Calculated properties

HSE06 run on Ba₂AuO₄ (barium gold oxide) (I4/mmm) finished: bulk modulus = 107 GPa
GGA-PBEsol run on La-Pt-Sn compound LaPt₂Sn₂ (I4/mmm) finished: bulk modulus = 120 GPa
GGA-PBEsol run on zinc-blende GaN (F4̄3m), 12 GPa finished: bulk modulus = 239 GPa [experiment: GaN (wurtzite, P63mc) at ambient pressure: bulk modulus = 207 GPa (single crystal, X-ray diffraction)]
PBE0 run on Ag2Cu2TiS4 (I-42m) finished: bulk modulus = 56 GPa
PET-OMAD-S (machine-learned potential) run on Al5AsSb4 (R3m) finished: bulk modulus = 53 GPa
PET-MAD-S 1.6 (machine-learned potential) run on BaCu2GaGe (I-4m2) finished: bulk modulus = 48 GPa
SevenNet-0 (machine-learned potential) run on Zr₂WSi₆ (zirconium tungsten silicide) (C222) finished: bulk modulus = 165 GPa
GGA-PBEsol run on TlCdRhF₆ (thallium cadmium rhodium fluoride) (P312) finished: bulk modulus = 34 GPa
LDA run on KRbGa₂Te₄ (potassium rubidium gallium telluride) (I422) finished: bulk modulus = 24 GPa
GGA-PBEsol run on ZrRuRh₂B (zirconium ruthenium rhodium boride) (P4/mmm) finished: bulk modulus = 247 GPa
MACE-MPA-0 (machine-learned potential) run on Al₄N₃P (I4̄2m) finished: bulk modulus = 155 GPa
PET-OMat-S (machine-learned potential) run on Co-Pd-Pt compound Co₂Pd₃Pt₃ (Fmmm) finished: bulk modulus = 183 GPa
SevenNet-0 (machine-learned potential) run on Mo-Co-Pt compound Mo₂Co₅Pt (Amm2) finished: bulk modulus = 262 GPa
PET-OMAD-S (machine-learned potential) run on Ti-Ir compound Ti₅Ir (P4/mmm) finished: bulk modulus = 123 GPa
PET-OMat-S (machine-learned potential) run on HfTiVN₃ (hafnium titanium vanadium nitride) (Imm2) finished: bulk modulus = 251 GPa
GGA-PBEsol run on In4GaN5 (I-4) finished: bulk modulus = 144 GPa